Calculated properties

formula	case	method	min. Sc-Cu interatomic distance, d_min [Å]	Bader partial charge on the Sc solute [e]	expansion normal to the boundary relative to the clean boundary [Å]
scandium impurity at the Σ5 (310)[001] symmetric tilt boundary in fcc copper	substituting for Cu, 1.24 solute atoms per nm²	r2SCAN	2.71	1.63	0.08